Calculated properties

Task: estimate the HSE result for MgO3 (space group Aea2).
Answer: lattice parameter along the a axis 5.368 Å, b lattice parameter 5.501 Å, lattice parameter c 5.076 Å, theoretical density 3.204 g/cc, average nearest-neighbor distance 1.597 Å and average distance between Mg and its 12 nearest neighbours 2.432 Å

Task: estimate the revTPSS result for Sn₈AgCu (space group C222, orthorhombic) (remark: doubtful: it includes the strain energy of another functional's geometry).
Answer: ΔHf -0.1 eV/atom

Task: estimate the r²SCAN result for the (11-20) surface of RbMoTeO6 (space group P312) (5.3 Å film).
Answer: average nearest-neighbor distance 1.949 Å, height difference between the highest and lowest nuclei in the film 4.512 Å and minimum nearest-neighbour distance 1.702 Å

Task: estimate the r²SCAN result for a 2D sheet of SnZrSe₄ (space group Pmn2₁, orthorhombic) (2-layer stack).
Answer: work function 6.1 eV

Q: What does r²SCAN+rVV10 give for neutral antisite cobalt on the nickel sublattice (CoNi) (site 3 of 3) in Ni₅CoFe₂ (space group Pbam, orthorhombic) (supercell size: 32 atoms)?
A: The density of states within about 0.4 eV of the Fermi energy is 0.543 states/eV per atom, the spin polarisation of the electronic states near the Fermi level is -50.11 %, the total spin moment per cell is 45.73 μ_B and the largest single-site spin moment (m_max) is 3.125 μ_B.

Q: What does MS0 give for a (112̄0) slab of AuRbCsCl (space group R3m, rhombohedral) (thickness t = 14.4 Å)?
A: The VBM depth below vacuum is 4.7 eV.

Q: What does MS-PBEl give for BaRh2B2 (space group I4/mmm)?
A: The density of states within about 0.4 eV of the Fermi energy is 0.266 states/eV per atom.

Q: What does r²SCAN give for a (110) slab of Al₃Fe₄Mn (space group P4/mmm, tetragonal) (thickness t = 6.0 Å)?
A: The computed VBM–CBM gap is 0.0 eV.